Calculated properties

PBEsol on HSE06 geometries predicts that the Ga–O complex (Ga_Zn–O_i) in IGZO (P2/m, no. 10) (Ga and Zn ordered in rows, charge 0, spin 1/2, about C1 symmetry, nucleus: In with 6 O at 2.15 to 2.23 Å, 3.49 Å from the atom with the most spin) (remark: this charge is never the stable one; the isotropic part lacks core polarization) has an isotropic ¹¹⁵In hyperfine coupling a of 2.24 MHz and an axial ¹¹⁵In hyperfine coupling b (A∥ = a + 2b) of 0.31 MHz.